First-principles data

We ran rev-vdW-DF2 on CH3CCH* dissociation to CH3CC* + H* at the (10-15) surface of ruthenium and found that its C–H distance in the transition state, breaking bond is 1.55 Å, its rigid-slab imaginary frequency at the first-order saddle point, given as a positive number is 766 1/cm, its q_Bader(ads) at the TS is -0.69 e and its zero-point vibrational energy correction to the forward reaction barrier is -0.09 eV.

We ran rev-vdW-DF2 on HCOOH* dissociation to COOH* + H* at the (110) surface of molybdenum and found that its C–H distance in the transition state, breaking bond is 1.40 Å, its rigid-slab imaginary frequency at the first-order saddle point, given as a positive number is 483 1/cm, its q_Bader(ads) at the TS is -0.96 e and its zero-point vibrational energy correction to the forward reaction barrier is -0.14 eV.

We ran rev-vdW-DF2 on the reaction cyclo[CH2CH2CH2CH2CH2CH2]* → cyclo[CH2CH2CH2CH2CH2CH]* + H* on Ir(211) and found that its C–H distance in the transition state, breaking bond is 1.50 Å, its rigid-slab imaginary frequency at the first-order saddle point, given as a positive number is 769 1/cm, its q_Bader(ads) at the TS is 0.08 e and its zero-point vibrational energy correction to the forward reaction barrier is -0.10 eV.

When the reaction CH3CHCHCH2* → CH2CHCHCH2* + H* on Rh(211) is calculated with rev-vdW-DF2, the C–H distance in the transition state, breaking bond is 1.39 Å, the rigid-slab imaginary frequency at the first-order saddle point, given as a positive number is 474 1/cm, the q_Bader(ads) at the TS is -0.08 e and the zero-point vibrational energy correction to the forward reaction barrier is -0.11 eV.

When the reaction W(N(CH3)2)* + O* → W(CH3NCH2)* + OH* on W(110) is calculated with rev-vdW-DF2, the C–H distance in the transition state, breaking bond is 1.50 Å, the hydrogen-oxygen distance in the activated complex (bond being formed) is 1.25 Å, the rigid-slab imaginary frequency at the first-order saddle point, given as a positive number is 1369 1/cm, the q_Bader(ads) at the TS is -1.45 e and the zero-point vibrational energy correction to the forward reaction barrier is -0.18 eV.

We ran rev-vdW-DF2 on the elementary step CH3NCHO* + O* → CH3NCO* + OH* on Cu(111) and found that its C–H distance in the transition state, breaking bond is 1.45 Å, its hydrogen-oxygen distance in the activated complex (bond being formed) is 1.18 Å, its rigid-slab imaginary frequency at the first-order saddle point, given as a positive number is 1375 1/cm, its q_Bader(ads) at the TS is -1.43 e and its zero-point vibrational energy correction to the forward reaction barrier is -0.20 eV.